Task: estimate the PBEsol+DMFT at 600 K, paramagnetic result for triclinic Co₂NaAs₃O₁₀ (space group P-1).
Answer: largest instantaneous local moment along one axis by DMFT 2.90 μB, paramagnet's largest lasting local moment along one axis by DMFT 2.9 μB and gap of the paramagnet by DMFT 2.5 eV

Q: What does r2SCAN give for the rubidium nickel oxide RbNi<sub>3</sub>O<sub>6</sub> (space group C2/m, no. 12)?
A: The formation energy is -1.20 eV per atom.